Within DFT-r2SCAN, EuAuP (P6_3/mmc, hexagonal) is found to have an elastic constant (C11) of 163 GPa, an elastic constant (C12) of 63.8 GPa, an elastic constant (C13) of 43.5 GPa, an elastic constant (C33) of 97.2 GPa and an elastic constant (C44) of 36.7 GPa. CaYMg6 (Amm2, orthorhombic) was studied in DFT-r2SCAN, where its unscreened plasma energy of free electrons equals 4.13 eV, its least unscreened plasma energy over polarisations equals 3.96 eV, its lowest plasmon equals 10.80 eV, its plasmonic quality −ε1/ε2 at 633 nm equals 1.2, its sunlight absorbed by an opaque piece equals 27 % and its daylight through a 10 nm film equals 35 %. Au2In2Sn (Cmcm, orthorhombic) was studied in DFT-r2SCAN, where its unscreened plasma energy of free electrons equals 5.97 eV, its least unscreened plasma energy over polarisations equals 4.53 eV, its lowest plasmon equals 11.55 eV, its plasmonic quality −ε1/ε2 at 633 nm equals 0.54, its sunlight absorbed by an opaque piece equals 26 % and its daylight through a 10 nm film equals 17 %. Within DFT-r2SCAN, Hf4CuZn (P4/mmm, tetragonal) is found to have an absorption of a small sphere in water (400 to 700 nm) of 12 μm²/μm³ and an absorption of a small sphere in water (700 to 1350 nm) of 5.4 μm²/μm³. CaPtAl2Si (I4mm, tetragonal) was studied in DFT-r2SCAN (remark: metallic, and in good metals electrons carry most of the heat), where its bulk over shear modulus equals 1.85, its longitudinal sound speed equals 5.51 km/s, its transverse sound speed equals 3.09 km/s, its mean sound speed equals 3.44 km/s, its Debye temperature equals 387 K and its minimum lattice thermal conductivity equals 0.93 W/(m K). La2Cu3ZnGe4 (P-4m2, tetragonal) was studied in DFT-r2SCAN, where its plasma frequency equals 4.01 eV, its rms Fermi velocity equals 6.63 ×10⁵ m/s, its resistivity times mean free path equals 21.8 ×10⁻¹⁶ Ω m², its lowest plasma frequency equals 3.19 eV, its highest plasma frequency equals 4.36 eV and its resistivity times mean free path along best axis equals 19.6 ×10⁻¹⁶ Ω m². La3Pd2Au (R-3c) was studied in DFT-r2SCAN, where its mean Bader basin volume (La) equals 24.8 Å³, its mean Bader basin volume (Pd) equals 31.1 Å³ and its mean Bader basin volume (Au) equals 33.2 Å³. Hf2ZnP (P2_1/m, monoclinic) was studied in DFT-r2SCAN, where its field gradient Vzz (Zn) equals -4.94 ×10²¹ V/m², its field gradient's asymmetry (Zn) equals 0.83, its quadrupole coupling size (Zn) equals 14.6 MHz, its highest NQR line (Zn) equals 3.97 MHz, its field gradient Vzz (P) equals 2.30 ×10²¹ V/m² and its field gradient's asymmetry (P) equals 0.36. Within DFT-r2SCAN, HoPdZn (P-62m, hexagonal) is found to have a states at the Fermi level of 0.68 per eV per atom. Within DFT-r2SCAN, WCrP (Pnma) is found to have a largest spin moment within a sphere of 1.59 μB and a best other order less best altermagnet of -18 meV per magnetic atom. iron tetraphosphide (FeP4) (C2/c, monoclinic) was studied in r²SCAN shifted to the HSE06 gap, where its theoretical onset above band gap equals 0.22 eV, its onset of direct absorption at 10 per μm equals 2.18 eV, its direct absorption at 589 nm equals 8.5 per μm and its efficiency of an ideal solar cell 0.5 μm thick by direct absorption equals 24.3 %. Within DFT-r2SCAN, BaBe13 (Fm-3c, cubic) is found to have a reflectance (450 nm) of 45 %, a reflectance (550 nm) of 44 %, a reflectance (633 nm) of 50 % and a reflectance (650 nm) of 50 %. Within DFT-r2SCAN, Y12Rh6Sn (Im-3, cubic) is found to have a bulk modulus of 66 GPa. Within DFT-HSE06, Cs2RbUF8 (I-4m2, tetragonal) is found to have a sizes of the largest moments within atomic spheres (U) of 0.88 μB. Within DFT-r2SCAN, Ac2H4Te (R-3m, rhombohedral) is found to have a nearest neighbours (Ac–H) of 2.49 Å and a nearest neighbours (H–Te) of 3.38 Å. Tl2VCl5 (P4/mmm, tetragonal) was studied in DFT-HSE06, where its theoretical band gap equals 2.86 eV. Ti4Rh7Ge6 (Im-3m) was studied in DFT-r2SCAN, where its permittivity at 633 nm (ε1) equals 12 and its permittivity at 633 nm (ε2) equals 25. Within DFT-r2SCAN, Ti4PtN2 (Cmcm, orthorhombic) is found to have an electrons per atom (filled shells, Ti 3d) of 2.7, a band centre from the Fermi level (filled shells, Ti 3d) of -2.64 eV, an electrons per atom (filled shells, Pt 5d) of 8.8, a band centre from the Fermi level (filled shells, Pt 5d) of -4.36 eV, an electrons per atom (filled shells, N 2p) of 4.2 and a band centre from the Fermi level (filled shells, N 2p) of -5.21 eV. Within r²SCAN+rVV10, TeSe (I4/mmm, tetragonal) is found to have a states at Fermi level with spin-orbit coupling of 0.35 per eV per atom. C9H9ClO (Fdd2, orthorhombic) was studied in r²SCAN+rVV10, where its distance to the next valence band equals 0.00 eV. Within DFT-r2SCAN, HfTi2Ni3PdAs4 (Pm, monoclinic) is found to have a bulk modulus of 147 GPa. Within DFT-r2SCAN, Sr2Pt3Ga4Al (P-4m2, tetragonal) is found to have a resistivity times mean free path along worst axis of 36.3 ×10⁻¹⁶ Ω m². K2PuSe3 (C2/m) was studied in r²SCAN+rVV10, where its net moment equals 0.00 μB/atom. Within r²SCAN+U, FeAlO3 (R-3) is found to have a nearest neighbours (Al–O) of 1.87 Å and a nearest neighbours (Fe–O) of 1.95 Å.